compound	space group	system	method	remark	substitutional energy [eV]
Pb5Sn2Se2Te5	Cm	Na-on-Pb substitution (Na_Pb) (site 5 of 5), substituted fraction x = 1/15	r2SCAN+SOC	doubtful: it includes the strain energy of another functional's geometry	-0.9
Y3BiO3	P-1	S substituting for O (site 3 of 3), 1 in 12	r²SCAN	doubtful	2.7
NpIn3	Pm-3m	Y-on-Np substitution (Y_Np), substituted fraction x = 1/8	GGA-PBEsol	doubtful	-2.0
HgAt2	P42/nmc	Li-on-Hg substitution (Li_Hg), substituted fraction x = 1/8	optB88-vdW	doubtful: it includes the strain energy of another functional's geometry	-1.3
MoCo2Ni	I-4m2	vanadium-on-Mo substitution, substituted fraction x = 1/9	PET-OMat-S (machine-learned potential)	-	-0.5
ordered Mg0.2Zn0.8Rh	P4/mmm	Al-on-Zn substitution (Al_Zn) (site 2 of 2), substituted fraction x = 1/16	GGA-PBEsol	-	-1.7
Ti3Al	P63/mmc	Sb substituting for Ti, 1 in 18	MACE-MPA-0+D3(BJ) (machine-learned potential)	-	-0.4
La2RuNi3As4	C222	P substituting for As (site 2 of 3), 1 in 12	HSE06	doubtful: it includes the strain energy of another functional's geometry	-0.3